Relaxed structures from a DFT study of interstitial Ti in Ga7AlAs8 (F-43m)

They can include metastable forms and reference structures, such as a clean host or a free molecule. Learned potentials proposed many of the starting structures, and made any amorphous part.

A periodic cell (Al8As64Ga56Ti, charge +4), relaxed in r2SCAN:
129
Lattice="-11.3396 0 11.3396 0 11.3396 11.3396 -11.3396 11.3396 0" pbc="T T T"
Ga -0.006 0.01 0.007
Ga -2.831 2.838 0.01
Ga -5.658 5.662 0.006
As -1.416 1.423 1.416
As -4.247 4.254 1.418
As -7.083 7.088 1.402
As -9.919 9.924 1.403
Ga -2.832 0.017 2.832
Ga -5.655 2.839 2.833
Ga -0.01 2.838 2.831
Ga -8.464 5.671 2.84
Ga -2.832 5.663 2.832
Ga -11.338 8.545 2.841
Ga -5.666 8.469 2.839
Ga -8.54 11.343 2.84
As -4.248 1.423 4.248
As -7.067 4.257 4.25
As -1.418 4.254 4.246
As -9.908 7.1 4.217
As -12.755 9.943 4.248
As -7.096 9.913 4.217
As -9.936 12.761 4.248
As -4.25 7.075 4.25
Ga -5.657 0.01 5.658
Ga -8.461 2.846 5.666
Ga -2.833 2.839 5.654
Al -5.669 5.677 5.669
Ga -0.005 5.661 5.659
Ga -14.162 8.547 5.666
Ga -8.505 8.509 5.682
Ga -2.839 8.469 5.667
Al -11.336 11.343 5.666
Ga -8.539 14.168 5.666
Ga -11.219 5.791 5.787
Ga -5.787 11.223 5.787
As -7.084 1.405 7.084
As -9.906 4.223 7.098
As -4.25 4.257 7.067
As -12.786 7.103 7.098
As -7.084 7.095 7.083
As -1.401 7.088 7.084
As -15.601 9.925 7.086
As -9.919 9.93 7.083
As -4.217 9.913 7.097
As -12.754 12.762 7.065
As -7.097 12.792 7.097
As -9.919 15.605 7.085
Ga -11.336 2.846 8.542
Ga -5.666 2.846 8.461
Ga -14.163 5.672 8.542
Ga -8.501 5.692 8.501
Ga -2.84 5.671 8.464
Ga -11.319 8.511 8.499
Ga -5.683 8.509 8.504
Ga -14.162 11.344 8.462
Ga -8.503 11.329 8.503
Ga -2.84 11.343 8.541
Ga -11.338 14.169 8.465
Ga -5.665 14.168 8.54
As -9.919 1.405 9.92
As -7.097 4.223 9.906
As -12.754 4.256 9.937
As -15.602 7.089 9.922
As -9.919 7.094 9.919
As -4.217 7.101 9.908
As -18.427 9.918 9.916
As -12.787 9.913 9.907
As -7.084 9.93 9.918
As -1.402 9.924 9.92
As -15.619 12.729 9.885
As -9.909 12.793 9.909
As -4.249 12.761 9.937
As -12.727 15.622 9.887
As -7.084 15.605 9.92
As -9.914 18.432 9.915
Ga -5.786 5.79 11.22
Ga -11.217 11.222 11.217
Ga -14.171 14.174 11.159
Ga -8.542 2.846 11.337
Al -11.334 5.676 11.335
Ga -14.163 8.469 11.336
Ga -8.5 8.511 11.32
Ga -2.841 8.545 11.339
Al -17.02 11.328 11.324
Al -5.667 11.343 11.336
Ga -8.465 14.169 11.339
Al -11.324 17.024 11.324
As -15.616 9.89 12.725
As -18.457 12.732 12.726
As -12.746 12.751 12.747
As -15.597 15.602 12.746
As -9.887 15.622 12.727
As -12.727 18.461 12.727
As -9.936 4.256 12.754
As -12.753 7.074 12.754
As -7.097 7.103 12.787
As -9.907 9.914 12.787
As -4.249 9.943 12.755
As -7.066 12.762 12.754
Ga -8.541 5.672 14.164
Ga -11.336 8.469 14.164
Ga -5.665 8.547 14.163
Ga -14.17 11.162 14.17
Ga -8.461 11.344 14.163
Ga -17.183 14.176 14.173
Ti -14.172 14.177 14.172
Ga -11.158 14.174 14.172
Ga -14.173 17.187 14.174
As -9.921 7.089 15.603
As -12.725 9.89 15.617
As -7.085 9.925 15.602
As -15.597 12.75 15.597
As -9.885 12.729 15.62
As -18.458 15.623 15.617
As -12.745 15.602 15.597
As -15.619 18.464 15.619
Al -11.324 11.328 17.021
Al -17.018 17.022 17.019
Ga -19.84 19.844 17.011
Ga -14.173 14.177 17.185
As -9.915 9.918 18.429
As -18.427 18.431 18.428
As -12.725 12.732 18.458
As -15.616 15.623 18.46
Ga -19.84 17.013 19.841
Ga -22.672 19.844 19.842
Ga -17.01 19.845 19.841
Ga -19.84 22.674 19.842
Ga -19.841 19.845 22.673

A periodic cell (Al8As64Ga56Ti, charge +2, atomic moments summing to 1.6 μB), relaxed in r2SCAN:
129
Lattice="-11.3396 0 11.3396 0 11.3396 11.3396 -11.3396 11.3396 0" pbc="T T T"
As -1.426 1.407 1.412
As -4.263 4.245 1.411
As -7.087 7.086 1.432
As -9.923 9.92 1.432
Ga -8.506 5.67 2.851
Ga -11.34 8.502 2.851
As -4.263 1.407 4.249
As -1.518 4.153 4.154
As -7.084 4.253 4.258
As -9.921 7.088 4.261
As -4.255 7.089 4.264
As -12.756 9.925 4.258
As -7.091 9.919 4.26
As -9.922 12.753 4.263
Ga -0.146 5.514 5.513
Ga -8.507 2.847 5.673
Ga -11.337 5.672 5.675
Al -5.674 5.671 5.674
Ga -14.164 8.501 5.673
Ga -8.506 8.503 5.679
Al -11.337 11.333 5.674
Ga -16.995 11.354 5.697
Ga -14.212 14.136 5.703
As -7.087 1.428 7.089
As -9.921 4.258 7.091
As -4.255 4.26 7.091
As -12.752 7.087 7.091
As -7.086 7.084 7.085
As -1.395 7.069 7.073
As -15.582 9.921 7.089
As -9.924 9.922 7.087
As -4.256 9.915 7.091
As -12.75 12.752 7.089
As -7.093 12.751 7.09
As -9.94 15.606 7.073
Ga -11.34 2.847 8.504
Ga -14.163 5.669 8.504
Ga -8.507 5.678 8.505
Ga -16.99 8.533 8.537
Ga -11.333 8.503 8.505
Ga -5.683 8.501 8.504
Ga -14.17 11.341 8.519
Ga -8.506 11.326 8.505
Ga -19.816 11.359 8.536
Ga -17.008 14.182 8.518
Ga -11.362 14.172 8.529
Ga -14.172 16.988 8.528
Ga -0.078 8.632 8.632
Ga -8.384 16.93 8.627
As -9.925 1.427 9.924
As -12.757 4.253 9.928
As -7.093 4.258 9.921
As -15.582 7.085 9.925
As -9.927 7.084 9.925
As -4.256 7.088 9.917
As -18.412 9.939 9.94
As -12.752 9.917 9.921
As -7.082 9.927 9.928
As -15.592 12.759 9.923
As -9.921 12.752 9.918
As -4.256 12.755 9.927
As -12.763 15.586 9.943
As -1.492 9.983 9.986
As -7.03 15.52 9.984
As -9.921 18.431 9.954
Al -11.339 5.67 11.335
Ga -14.17 8.515 11.344
Ga -8.506 8.502 11.327
Ga -11.349 11.338 11.338
Al -5.672 11.337 11.341
Ga -19.835 14.179 11.343
Ga -17.01 17 11.337
Ga -16.994 5.694 11.358
Ga -19.814 8.533 11.362
Ga -22.654 11.355 11.36
Al -16.994 11.355 11.356
Ga -14.185 14.164 11.354
Ga -8.535 14.151 11.37
Al -11.356 16.991 11.358
Ga -14.198 19.814 11.371
As -9.922 4.26 12.756
As -12.749 7.087 12.754
As -7.092 7.087 12.751
As -15.591 9.922 12.761
As -9.922 9.916 12.752
As -4.256 9.923 12.759
As -18.428 12.759 12.759
As -12.75 12.759 12.76
As -7.086 12.754 12.758
As -15.589 15.6 12.76
As -9.922 15.599 12.768
As -12.75 18.425 12.767
Ga -14.213 5.701 14.139
Ga -22.649 14.136 14.139
Ga -17.006 8.516 14.183
Ga -11.361 8.528 14.173
Ga -19.833 11.342 14.182
Ga -14.185 11.353 14.165
Ga -8.536 11.365 14.155
Ga -16.995 14.164 14.165
Ga -11.344 14.18 14.181
Ga -5.681 14.176 14.181
Ga -19.821 16.988 14.173
Ga -14.169 17.005 14.182
Ga -16.984 19.813 14.154
Ga -14.172 22.667 14.181
As -7.031 9.979 15.524
As -9.941 7.068 15.606
As -12.764 9.941 15.586
As -15.59 12.759 15.601
As -9.924 12.765 15.602
As -18.408 15.585 15.585
As -12.752 15.597 15.599
As -15.586 18.425 15.601
Ga -8.39 8.62 16.93
Ga -14.171 8.526 16.991
Ga -17.01 11.336 17.003
Al -11.357 11.355 16.993
Ga -19.822 14.174 16.989
Ga -14.17 14.18 17.007
Al -16.995 16.991 16.994
As -9.92 9.95 18.433
As -12.75 12.764 18.426
As -15.585 15.599 18.428
Ti -21.284 18.409 18.418
As -18.4 18.43 18.431
Ga -14.197 11.368 19.816
Ga -16.983 14.152 19.817
Ga -14.172 14.177 22.672

A periodic cell (Al8As64Ga56Ti, charge +1, atomic moments summing to 2.2 μB), relaxed in r2SCAN:
129
Lattice="-11.3396 0 11.3396 0 11.3396 11.3396 -11.3396 11.3396 0" pbc="T T T"
As -1.416 1.42 1.413
As -4.25 4.254 1.415
As -7.089 7.092 1.419
As -9.917 9.92 1.419
Ga -5.672 2.84 2.833
Ga -8.503 5.67 2.837
Ga -11.34 8.506 2.837
Ga -14.17 11.339 2.834
As -4.251 1.42 4.248
As -1.47 4.2 4.193
As -7.081 4.256 4.249
As -12.754 9.929 4.249
As -7.087 9.922 4.249
As -9.92 7.09 4.25
As -4.257 7.091 4.252
As -9.919 12.754 4.252
Ga -0.091 5.577 5.57
Ga -8.503 2.843 5.664
Ga -11.336 5.673 5.667
Al -5.67 5.672 5.667
Ga -14.166 8.506 5.664
Ga -8.503 8.507 5.67
Al -11.337 11.34 5.667
Ga -16.988 11.362 5.69
Ga -14.191 14.159 5.689
As -7.09 1.425 7.085
As -9.92 4.256 7.084
As -4.256 4.258 7.086
As -12.753 7.09 7.084
As -7.083 7.087 7.08
As -1.439 7.09 7.082
As -15.585 9.92 7.087
As -9.922 9.926 7.081
As -4.254 9.922 7.082
As -12.752 12.754 7.085
As -7.087 12.753 7.081
As -9.92 15.569 7.082
Ga -11.34 2.842 8.5
Ga -5.668 2.839 8.505
Ga -14.167 5.67 8.5
Ga -8.504 5.677 8.5
Ga -17.005 8.52 8.516
Ga -11.334 8.507 8.5
Ga -5.676 8.507 8.5
Ga -19.829 11.343 8.514
Ga -14.171 11.343 8.506
Ga -8.503 11.334 8.5
Ga -11.354 14.171 8.517
Ga -14.177 16.996 8.515
Ga -0.101 8.605 8.597
Ga -8.405 16.908 8.596
As -9.918 1.424 9.914
As -12.754 4.255 9.922
As -7.088 4.257 9.915
As -15.584 7.091 9.915
As -9.923 7.088 9.92
As -4.255 7.088 9.916
As -18.415 9.936 9.928
As -12.754 9.923 9.917
As -7.081 9.929 9.923
As -15.592 12.759 9.918
As -9.922 12.754 9.916
As -4.252 12.759 9.922
As -12.762 15.589 9.929
As -9.922 18.429 9.94
As -1.474 9.984 9.977
As -7.026 15.537 9.977
Ga -14.17 2.84 11.332
Ga -8.498 2.838 11.335
Al -11.337 5.673 11.333
Ga -5.669 5.667 11.333
Ga -19.827 8.521 11.336
Ga -14.172 8.512 11.336
Ga -8.503 8.506 11.328
Ga -11.342 11.34 11.334
Al -5.669 11.342 11.335
Al -16.999 11.35 11.344
Ga -14.179 14.169 11.343
Al -11.347 17.001 11.337
Ga -16.988 5.696 11.356
Ga -22.654 11.361 11.356
Ga -8.525 14.158 11.358
Ga -14.192 19.826 11.358
As -9.918 4.258 12.746
As -12.751 7.091 12.746
As -7.087 7.087 12.747
As -9.922 9.922 12.748
As -15.59 9.924 12.752
As -4.251 9.929 12.753
As -18.426 12.759 12.751
As -12.75 12.759 12.755
As -7.082 12.758 12.753
As -15.589 15.599 12.754
As -9.924 15.601 12.757
As -12.749 18.425 12.755
Ga -14.191 5.697 14.152
Ga -17.007 8.512 14.171
Ga -11.356 8.522 14.164
Ga -19.837 11.342 14.171
Ga -14.18 11.348 14.163
Ga -8.526 11.365 14.152
Ga -22.653 14.159 14.152
Ga -17 14.168 14.163
Ga -11.338 14.18 14.173
Ga -19.827 16.995 14.164
Ga -14.169 17.011 14.173
Ga -16.985 19.825 14.151
As -7.026 9.984 15.53
As -9.921 7.09 15.562
As -12.761 9.935 15.582
As -15.589 12.759 15.593
As -9.925 12.763 15.595
As -18.414 15.588 15.58
As -12.753 15.596 15.59
As -15.588 18.425 15.593
Ga -8.405 8.604 16.9
Ga -14.177 8.522 16.988
Ga -17.009 11.339 17.001
Al -11.347 11.343 16.995
Ga -19.825 14.171 16.988
Ga -14.17 14.179 17.004
Al -17.005 17.001 16.994
As -9.921 9.947 18.421
As -12.748 12.762 18.417
As -15.587 15.6 18.419
Ti -21.252 18.434 18.428
As -18.401 18.428 18.42
Ga -14.191 11.365 19.818
Ga -16.985 14.158 19.818

A periodic cell (Al8As64Ga56Ti, charge +3, atomic moments summing to 0.8 μB), relaxed in r2SCAN:
129
Lattice="-11.3396 0 11.3396 0 11.3396 11.3396 -11.3396 11.3396 0" pbc="T T T"
As -1.412 1.424 1.414
As -4.244 4.258 1.415
As -7.079 7.095 1.406
As -9.917 9.928 1.408
Ga -2.83 0.016 2.828
Ga -5.653 2.841 2.831
Ga -8.471 5.675 2.836
Ga -11.34 8.537 2.835
Ga -5.658 8.486 2.835
Ga -8.527 11.352 2.833
As -4.246 1.424 4.247
As -7.069 4.258 4.245
As -1.413 4.258 4.245
As -9.902 7.108 4.222
As -4.244 7.082 4.245
As -12.753 9.944 4.245
As -7.096 9.916 4.22
As -9.93 12.768 4.244
Ga -5.657 0.009 5.656
Ga -8.468 2.848 5.663
Ga -2.831 2.843 5.654
Al -5.659 5.673 5.661
Ga -14.161 8.538 5.66
Ga -8.499 8.513 5.686
Ga -2.836 8.484 5.661
Al -11.339 11.355 5.66
Ga -8.527 14.177 5.661
Ga -11.229 5.769 5.762
Ga -5.761 11.237 5.767
As -7.081 1.412 7.078
As -9.901 4.233 7.098
As -4.245 4.259 7.071
As -12.773 7.103 7.091
As -7.073 7.088 7.075
As -1.404 7.095 7.077
As -15.591 9.928 7.081
As -9.923 9.941 7.075
As -4.22 9.913 7.1
As -12.754 12.769 7.07
As -7.089 12.788 7.09
As -9.917 15.607 7.08
Ga -8.498 0 8.498
Ga -11.332 2.847 8.532
Ga -5.669 2.85 8.468
Ga -14.161 5.678 8.529
Ga -8.494 5.693 8.502
Ga -2.839 5.684 8.469
Ga -17.006 8.511 8.498
Ga -11.314 8.511 8.495
Ga -5.682 8.51 8.504
Ga -8.496 11.332 8.497
Ga -14.163 11.351 8.471
Ga -2.835 11.35 8.529
Ga -11.336 14.178 8.472
Ga -5.661 14.176 8.527
As -9.918 1.41 9.919
As -7.088 4.243 9.908
As -12.752 4.259 9.929
As -15.596 7.095 9.919
As -9.92 7.09 9.92
As -4.232 7.102 9.906
As -18.426 9.921 9.915
As -12.771 9.919 9.902
As -7.075 9.94 9.921
As -1.406 9.929 9.917
As -15.613 12.743 9.887
As -9.907 12.784 9.905
As -4.243 12.769 9.93
As -12.73 15.628 9.882
As -7.081 15.608 9.918
As -9.916 18.434 9.915
Ga -11.222 11.233 11.239
Ga -14.157 14.173 11.176
Ga -11.342 0.009 11.343
Ga -14.166 2.843 11.346
Ga -8.529 2.851 11.327
Ga -16.997 5.669 11.343
Al -11.334 5.676 11.335
Ga -5.736 5.748 11.267
Ga -19.841 8.509 11.334
Ga -14.16 8.485 11.334
Ga -8.491 8.508 11.315
Ga -2.842 8.538 11.33
Al -17.013 11.336 11.321
Al -5.66 11.353 11.337
Ga -8.473 14.175 11.334
Al -11.328 17.022 11.325
As -15.601 9.91 12.73
As -18.447 12.743 12.721
As -12.731 12.745 12.694
As -15.603 15.611 12.734
As -9.894 15.617 12.732
As -12.732 18.46 12.724
As -9.927 4.26 12.75
As -12.751 7.083 12.751
As -7.092 7.105 12.769
As -9.893 9.908 12.777
As -4.246 9.943 12.751
As -7.07 12.769 12.752
Ga -11.343 2.844 14.166
Ga -14.166 5.667 14.168
Ga -8.529 5.684 14.158
Ga -11.333 8.482 14.16
Ga -5.667 8.54 14.156
Ga -14.156 11.206 14.173
Ga -8.469 11.349 14.161
Ga -17.163 14.175 14.181
Ti -14.154 14.161 14.188
Ga -11.195 14.169 14.169
Ga -14.167 17.168 14.176
As -9.919 7.095 15.596
As -12.724 9.902 15.61
As -7.082 9.929 15.591
As -15.637 12.74 15.606
As -9.891 12.741 15.61
As -18.456 15.63 15.61
As -12.73 15.647 15.605
As -15.615 18.464 15.609
Ga -11.341 5.67 16.997
Ga -8.498 8.511 17.006
Al -11.323 11.336 17.014
Al -17.013 17.025 17.013
Ga -14.168 14.173 17.145
As -9.914 9.922 18.426
As -12.726 12.743 18.445
As -15.605 15.62 18.446
As -18.425 18.434 18.425
Ga -11.333 8.509 19.84
Ga -19.84 17.017 19.839

A periodic cell (Al8As64Ga56Ti, charge +2, atomic moments summing to 1.5 μB), relaxed in r2SCAN:
129
Lattice="-11.3396 0 11.3396 0 11.3396 11.3396 -11.3396 11.3396 0" pbc="T T T"
As -1.412 1.424 1.418
As -4.241 4.253 1.42
As -7.049 7.084 1.43
As -9.932 9.932 1.437
Ga -8.34 5.513 2.91
Ga -11.508 8.673 2.942
As -9.926 7.106 4.208
As -4.251 1.417 4.267
As -7.006 4.178 4.341
As -1.407 4.257 4.251
As -4.237 7.09 4.256
As -7.071 9.931 4.259
As -12.843 10.015 4.349
As -9.915 12.766 4.25
Ga -2.822 2.845 5.668
Al -5.637 5.703 5.7
Ga -8.482 8.524 5.667
Al -11.308 11.38 5.702
As -7.079 1.411 7.096
As -4.255 4.245 7.087
As -9.923 4.261 7.086
As -12.744 7.084 7.086
As -7.088 7.093 7.09
As -1.415 7.086 7.086
As -15.599 9.926 7.098
As -9.918 9.921 7.082
As -4.251 9.93 7.086
As -12.764 12.758 7.095
As -7.081 12.76 7.088
As -9.923 15.595 7.086
Ga -5.674 2.843 8.517
Ga -8.504 5.677 8.508
Ga -2.856 5.685 8.486
Ga -11.327 8.504 8.506
Ga -5.67 8.523 8.506
Ga -14.164 11.329 8.518
Ga -8.489 11.337 8.503
Ga -11.322 14.157 8.491
As -9.921 1.426 9.924
As -12.75 4.259 9.927
As -7.091 4.26 9.929
As -15.579 7.086 9.923
As -9.917 7.089 9.923
As -4.255 7.089 9.922
As -12.744 9.913 9.928
As -7.082 9.927 9.928
As -1.423 9.933 9.914
As -18.371 9.985 9.878
As -15.592 12.752 9.916
As -9.918 12.752 9.923
As -4.248 12.762 9.916
As -12.82 15.534 9.872
As -7.075 15.586 9.917
As -9.932 18.417 9.922
Ga -19.735 8.589 11.232
Al -11.434 16.916 11.237
Ga -8.507 2.844 11.348
Al -11.336 5.68 11.339
Ga -5.674 5.677 11.344
Ga -14.166 8.504 11.348
Ga -8.501 8.507 11.338
Ga -2.84 8.527 11.319
Ga -11.332 11.336 11.345
Al -5.666 11.349 11.327
Ga -8.479 14.165 11.318
Al -16.988 11.368 11.368
Ga -14.199 14.15 11.361
As -4.258 9.923 12.75
As -9.928 15.597 12.747
As -9.925 4.262 12.753
As -12.751 7.088 12.759
As -7.089 7.089 12.759
As -15.584 9.928 12.756
As -9.92 9.919 12.758
As -18.426 12.767 12.762
As -12.752 12.753 12.758
As -7.087 12.752 12.758
As -15.596 15.596 12.758
As -12.743 18.434 12.764
Ti -9.898 18.453 12.824
Ga -2.867 11.37 14.147
Ga -11.329 2.845 14.171
Ga -14.163 5.675 14.175
Ga -16.977 8.535 14.202
Ga -11.339 8.507 14.177
Ga -5.671 8.504 14.171
Ga -14.169 11.339 14.187
Ga -8.506 11.334 14.173
Ga -19.814 11.357 14.201
Ga -5.641 14.147 14.153
Ga -17.009 14.181 14.191
Ga -11.356 14.165 14.192
Ga -19.843 17.008 14.175
Ga -14.179 16.99 14.193
As -9.919 7.088 15.59
As -12.75 9.925 15.597
As -7.091 9.915 15.589
As -15.587 12.761 15.594
As -9.921 12.753 15.589
As -18.423 15.6 15.598
As -12.758 15.586 15.595
As -15.593 18.427 15.586
Ga -11.333 5.677 17.006
Ga -14.167 8.521 17.012
Ga -8.508 8.503 17.01
Al -11.349 11.347 17.01
Ga -5.679 11.328 17.006
Ga -16.997 11.355 17.017
Ga -8.529 14.143 17.041
Ga -19.829 14.181 17.011
Ga -14.18 14.172 17.017
Al -17.008 17.009 17.01
Ga -11.351 16.998 16.998
Ga -14.207 19.816 17.044
As -9.928 9.923 18.421
As -12.759 12.762 18.426
As -15.592 15.596 18.42
As -18.429 18.427 18.427
Ga -11.361 8.529 19.833
Ga -14.181 11.353 19.835
Ga -8.53 11.356 19.826
Ga -16.995 14.172 19.833
Ga -11.353 14.181 19.843
Ga -19.819 16.986 19.836
Ga -14.168 16.995 19.839
Ga -16.994 19.821 19.833
Ga -11.362 11.354 22.657
Ga -14.169 14.177 22.665
Ga -16.985 16.984 22.654

A periodic cell (Al4As32Ga28Ti, charge +2, atomic moments summing to 1.5 μB), relaxed in r2SCAN:
65
Lattice="0 11.3396 0 -11.3396 0 0 0 0 11.3396" pbc="T T T"
Al -0.013 5.627 0.011
Ga -2.819 8.486 0.005
Al -5.677 11.288 0.006
Ga -8.468 2.839 0.102
Ga -5.529 5.734 0.084
Ga -0.033 11.25 0.066
As -7.071 1.371 1.43
As -1.424 1.382 1.418
As -9.939 4.227 1.434
As -4.216 4.204 1.435
As -7.078 7.056 1.424
As -1.412 7.059 1.414
As -9.895 9.869 1.424
As -4.25 9.885 1.413
Ga -5.662 2.803 2.829
Ga -0.013 2.795 2.831
Ga -8.495 5.633 2.826
Ga -2.82 5.658 2.842
Ga -5.653 8.474 2.837
Ga -0.003 8.476 2.826
Ga -8.498 11.3 2.834
Ga -2.826 11.284 2.825
As -9.962 1.346 4.223
As -4.214 1.405 4.224
As -7.074 4.223 4.237
As -9.89 7.077 4.225
As -1.419 9.874 4.249
As -1.407 4.224 4.252
As -4.262 7.04 4.255
As -7.074 9.893 4.251
Ga -8.505 2.758 5.537
Ga -0.018 5.715 5.598
Ga -5.539 11.244 5.592
Ga -2.825 2.813 5.666
Al -5.669 5.627 5.67
Ga -2.829 8.446 5.652
Ga -8.492 8.479 5.662
Al -0.017 11.287 5.666
As -7.072 1.292 6.996
As -1.44 1.361 7.071
As -9.95 4.231 7.059
As -4.252 4.218 7.078
As -1.416 7.042 7.089
As -7.07 7.064 7.07
As -9.951 9.853 7.067
As -4.222 9.864 7.098
Ti -8.461 2.787 8.512
Ga -5.616 2.801 8.517
Ga -0.116 2.807 8.487
Ga -2.829 5.62 8.496
Ga -5.664 8.469 8.499
Ga -0.014 8.46 8.508
Ga -8.494 11.175 8.467
Ga -2.836 11.302 8.511
Ga -8.466 5.746 8.555
As -9.946 1.355 9.93
As -4.269 1.359 9.932
As -1.437 4.219 9.941
As -9.954 7.056 9.943
As -4.211 7.078 9.896
As -7.078 9.863 9.929
As -1.41 9.895 9.918
As -7.032 4.311 10.016
Ga -2.841 2.777 11.333
Ga -8.501 8.45 11.337

A periodic cell (Al4As32Ga28Ti, charge +2, atomic moments summing to 1.5 μB), relaxed in r2SCAN:
65
Lattice="0 11.3396 0 -11.3396 0 0 0 0 11.3396" pbc="T T T"
Ga -8.5 2.82 0
Al -5.687 11.298 0.001
As -7.09 1.385 1.407
As -1.41 1.405 1.401
As -9.929 4.216 1.413
As -4.228 4.252 1.381
As -1.418 7.048 1.395
As -7.095 7.054 1.412
As -9.894 9.916 1.38
As -4.275 9.874 1.404
Ga -5.704 2.884 2.737
Ga -11.215 8.387 2.721
Ga -2.797 11.261 2.733
Ga -11.334 2.805 2.832
Ga -8.499 5.62 2.819
Ga -2.834 5.653 2.825
Ga -5.677 8.461 2.828
Ga -8.511 11.326 2.828
As -9.931 1.387 4.249
As -4.311 1.418 4.224
As -7.083 4.215 4.245
As -1.412 4.236 4.232
As -4.28 7.03 4.239
As -1.351 9.812 4.172
As -7.119 9.873 4.226
As -9.901 7.034 4.255
Ga -8.508 2.804 5.65
Ga -2.803 8.37 5.611
Ga -5.815 11.334 5.643
Ga -2.823 2.914 5.702
Al -5.691 5.634 5.67
Ga -0.007 5.645 5.66
Ga -8.516 8.477 5.671
Al -11.298 11.292 5.663
Ti -2.863 11.298 5.663
As -7.124 1.402 7.106
As -1.379 1.452 7.145
As -4.282 4.242 7.102
As -9.896 4.252 7.053
As -1.414 7.044 7.094
As -7.098 7.059 7.073
As -9.933 9.881 7.092
As -4.296 9.871 7.097
Ga -5.679 2.807 8.506
Ga -2.837 5.633 8.504
Ga -8.502 5.655 8.507
Ga -0.001 8.469 8.504
Ga -8.513 11.291 8.503
Ga -2.818 0.009 8.604
Ga -11.217 2.886 8.562
Ga -5.723 8.414 8.556
As -9.901 1.372 9.935
As -4.285 1.393 9.941
As -7.089 4.228 9.916
As -1.417 4.216 9.909
As -9.936 7.048 9.918
As -4.241 7.048 9.925
As -7.094 9.891 9.919
As -1.413 9.882 9.931
Ga -2.837 2.806 11.321
Al -11.338 5.625 11.33
Ga -5.681 5.651 11.329
Ga -8.505 8.456 11.317
Ga -2.84 8.472 11.338
Ga -0.005 11.316 11.332

A periodic cell (Al8As64Ga56Ti, charge +1, atomic moments summing to 2.2 μB), relaxed in r2SCAN:
129
Lattice="-11.3396 0 11.3396 0 11.3396 11.3396 -11.3396 11.3396 0" pbc="T T T"
As -1.416 1.416 1.408
As -4.246 4.249 1.409
As -7.076 7.075 1.408
As -9.911 9.909 1.378
Ga -2.826 0.007 2.825
As -4.249 1.412 4.247
As -1.41 4.252 4.247
As -9.91 7.049 4.242
As -4.241 7.084 4.245
Ti -9.894 9.893 4.228
As -7.049 9.91 4.243
As -7.076 4.246 4.251
As -12.744 9.935 4.27
As -9.932 12.752 4.265
Al -5.648 5.658 5.648
Ga -2.853 2.856 5.653
Ga -14.165 8.494 5.68
Ga -8.49 14.171 5.679
Ga -8.4 8.398 5.758
Al -11.437 11.443 5.768
As -7.088 1.408 7.079
As -9.921 4.244 7.081
As -4.257 4.256 7.088
As -7.029 7.032 7.145
As -12.755 7.077 7.087
As -1.409 7.088 7.08
As -15.589 9.917 7.08
As -9.939 9.938 7.077
As -4.243 9.922 7.082
As -12.818 12.82 7.149
As -7.077 12.756 7.087
As -9.917 15.592 7.081
Ga -5.673 2.827 8.495
Ga -8.525 5.65 8.523
Ga -2.824 5.67 8.495
Ga -11.348 8.495 8.497
Ga -5.648 8.528 8.525
Ga -14.193 11.324 8.524
Ga -8.493 11.347 8.499
Ga -11.322 14.195 8.524
As -9.919 1.413 9.911
As -12.75 4.253 9.922
As -7.08 4.252 9.921
As -15.585 7.082 9.916
As -9.924 7.09 9.921
As -4.249 7.08 9.92
As -18.415 9.92 9.916
As -12.749 9.918 9.921
As -7.083 9.93 9.926
As -1.411 9.922 9.913
As -15.59 12.764 9.922
As -9.915 12.752 9.92
As -4.246 12.759 9.917
As -12.758 15.595 9.927
As -7.078 15.588 9.917
As -9.913 18.424 9.911
Ga -8.527 2.857 11.319
Al -11.345 5.676 11.338
Ga -5.675 5.677 11.346
Ga -14.169 8.499 11.335
Ga -8.502 8.506 11.335
Ga -2.854 8.528 11.319
Al -16.99 11.328 11.32
Ga -11.332 11.335 11.338
Al -5.667 11.355 11.337
Ga -14.164 14.166 11.345
Ga -8.495 14.172 11.335
Al -11.319 16.997 11.318
As -15.586 9.922 12.746
As -18.373 12.817 12.703
As -9.921 15.587 12.746
As -12.814 18.373 12.7
As -9.929 4.257 12.754
As -12.755 7.088 12.755
As -7.09 7.091 12.761
As -9.918 9.918 12.755
As -4.255 9.93 12.754
As -12.747 12.748 12.759
As -7.085 12.757 12.755
As -15.59 15.592 12.751
Ga -16.988 8.484 14.147
Ga -19.736 11.427 14.067
Ga -11.424 19.736 14.07
Ga -11.346 2.831 14.161
Ga -14.167 5.666 14.164
Ga -11.337 8.503 14.172
Ga -14.167 11.329 14.172
Ga -8.5 11.338 14.171
Ga -16.987 14.196 14.198
Ga -11.329 14.17 14.171
Ga -5.664 14.171 14.165
Ga -19.843 17.005 14.174
Ga -14.192 16.989 14.196
Ga -8.48 16.987 14.151
Ga -17.003 19.846 14.173
As -9.916 7.087 15.587
As -12.747 9.922 15.593
As -7.084 9.918 15.588
As -15.581 12.753 15.589
As -9.916 12.753 15.587
As -18.424 15.596 15.599
As -12.75 15.584 15.591
As -15.589 18.43 15.595
Ga -11.332 5.671 17.003
Ga -14.166 8.504 17.001
Al -11.335 11.344 17.005
Ga -5.667 11.335 17.003
Ga -16.998 11.352 17.017
Ga -14.171 14.174 17.014
Ga -8.5 14.169 17.001
Al -17.007 17.016 17.014
Ga -11.348 17.001 17.018
Ga -19.841 19.843 17.008
As -9.923 9.923 18.416
As -12.752 12.755 18.422
As -15.592 15.594 18.419
As -18.424 18.427 18.425
Ga -14.169 11.348 19.839
Ga -16.997 14.178 19.842
Ga -11.344 14.174 19.841
Ga -19.832 17.006 19.838
Ga -14.173 16.998 19.844
Ga -22.668 19.844 19.836
Ga -17.003 19.838 19.839
Ga -19.841 22.668 19.837
Ga -11.347 11.352 22.668
Ga -14.171 14.177 22.669
Ga -16.997 17.002 22.668
Ga -19.815 19.822 22.659
